Computed values

DFT-LDA predicts that Au_Ag in cubic ScAg2In (Fm-3m) (sublattice concentration 1/16) (remark: doubtful: it includes the strain energy of another functional's geometry) has a substitution energy of -0.6 eV.

rVV10 gives a sheet of WMoS3Se (Pmn21) (2 layers) a cleavage energy of 0.5 J/m².

r2SCAN+D4 gives neutral Cl_Br in orthorhombic BaClBr (Pnma) (relative to the pure elements, supercell of 24 atoms) a formation energy of -0.4 eV.

HSE06+D3 predicts that a 2D form of monoclinic ordered GaSe0.25S0.75 (C2/m) (2-layer) has an electron affinity of 3.4 eV.

r²SCAN predicts that tetragonal BaFeRhP2 (I-4m2) has a density of states within about 0.4 eV of the Fermi level of 0.434 states/eV per atom.

HSE predicts that Sn substituting for Si in Ti8Si2C3N3 (P-3m1) (16.7% Sn) has a density of states within about 0.4 eV of the Fermi level of 0.251 states/eV per atom.

GGA-PBEsol predicts that rhombohedral RuRh2Co (R-3m) has a longitudinal speed of sound in a polycrystal of 6.548 km/s, a transverse speed of sound in a polycrystal of 3.770 km/s and an elastic Debye temperature of 532.3 K.

TM predicts that a (1 1 1) slab of K2PtCl6-type rubidium hexachlorohafnate (d_slab = 5.8 Å) has a calculated band gap of 4.4 eV.

SevenNet-l3i5 (machine-learned potential) gives a (0 1 0) slab of monoclinic CuVO3 (Cm) (d_slab = 6.3 Å) a surface energy of 0.6 J/m².

r2SCAN+D3(BJ)-ATM predicts that a (0 1 0) slab of monoclinic Zr2Ti3Ge4 (P21/c) (d_slab = 3.4 Å) has a density of states within about 0.2 eV of the Fermi level of 1.049 states/eV per atom.

PBEsol+DMFT predicts that cubic perovskite BaMoO3 has a largest lasting moment of a d shell in the paramagnet of 0.491 μB and a largest instantaneous moment of a d shell of 1.792 μB.

DFT-LDA gives Sn_V in tetragonal VW2 (I4/mmm) (sublattice concentration 1/9) a density of states within about 0.4 eV of the Fermi level of 0.593 states/eV per atom.

r2SCAN+rVV10 gives Cr substituting for Fe in ZrFe3B2 (P6/mmm) (1 in 18) (remark: doubtful: it includes the strain energy of another functional's geometry) a substitution energy of 0.1 eV.

TASK gives orthorhombic MgHg3STe3 (Amm2) a hole mass (harmonic mean over directions) of 0.125 m_e.

GGA-PBEsol gives orthorhombic ordered In0.5Ga0.5Se (Pmn21) a lattice constant a of 3.967 Å, a lattice constant b of 4.510 Å and a lattice constant c of 10.60 Å.

DFT-LDA predicts that neutral v_Ga (site 5 of 6) in trigonal Ga6TeSe5 (P3m1) (relative to the pure elements, supercell of 36 atoms) (remark: doubtful: it includes the strain energy of another functional's geometry) has a formation energy of 2.5 eV.

SCAN+rVV10 gives orthorhombic ordered PbSe0.6Te0.4 (Immm) a calculated smallest direct gap of 0.536 eV.

r2SCAN+D3(BJ) predicts that ZrSSe (Pmn21) has a mean electron effective mass of 0.68 electron masses.

GGA-PBEsol gives a (11-20) slab of trigonal TaV3Ga2C2 (P3m1) (d_slab = 4.4 Å) a surface energy of 2.8 J/m².

rVV10 gives S_Cl in rhombohedral yttrium oxide chloride (R-3m) (sublattice concentration 1/8) a net spin moment of the cell of 1 μB.

HSE12s gives a (0 0 1) slab of tetragonal WCr (P4/nmm) (d_slab = 12.0 Å) (remark: doubtful: it includes the strain energy of another functional's geometry) a surface energy of 4.4 J/m².

PET-OMAD-S (machine-learned potential) predicts that orthorhombic CaLa2Pd (Pnma) has a bulk modulus of 31 GPa.

r²SCAN predicts that Ge substituting for Sb in SbTeSe (C2/m) (1 in 12) has a substitution energy of 0.7 eV.

r²SCAN predicts that CaYC4 (P4/nmm) has a lattice constant a of 3.747 Å, a lattice constant c of 12.59 Å, a density of 3.325 g/cm³, a mean distance to the nearest neighbour of 1.680 Å and a mean distance from Ca to its 10 nearest neighbours of 2.693 Å.

DFT-LDA gives tetragonal SrCaCuSb (I-4m2) an energy of mixing from Sr2CuSb and Ca2CuSb in the Fm-3m structure of 15.12 meV/atom.

r²SCAN gives monoclinic Mg3Zn2SSe4 (C2) a shear modulus (Hill average) of 22.22 GPa, a Young's modulus (Hill average) of 59.06 GPa, a highest zone-centre vibration of the computed cell of 329.9 cm⁻¹, an energy of mixing from Zn5SSe4 and Mg5SSe4 in the I-4 structure of 14.09 meV/atom, a Poisson's ratio (Hill average) of 0.329 and a longitudinal speed of sound in a polycrystal of 4.784 km/s.

HSE gives a (1 1 0) slab of tetragonal Hf2TiNi (P4/mmm) (d_slab = 11.0 Å) a density of states within about 0.2 eV of the Fermi level of 0.829 states/eV per atom.

mBEEF predicts that trigonal TiPdTe4 (P-3m1) has a density of states within about 0.4 eV of the Fermi level of 0.584 states/eV per atom.

PET-OMat-S (machine-learned potential) gives a neutral Ga-on-Mn antisite in Mn3GaVSe8 (R3m) (26-atom cell, from the pure elements) a formation energy of 0.5 eV.

BLYP gives Ag_Ti in monoclinic TiNb2C2 (C2/c) (sublattice concentration 1/6) (remark: doubtful: it includes the strain energy of another functional's geometry) a substitution energy of 4.0 eV.

mBJ gives Sn2Pb3STe4 (Imm2) (remark: doubtful) a mean electron effective mass of 0.34 electron masses.

HSE gives tetragonal Ta2NbCo2Cu (I4/mmm) (remark: doubtful: the cells may differ in a second way, such as a distortion that only some of them made, so their differences needn't come from the stated change) a volume of 14 Å³ per atom.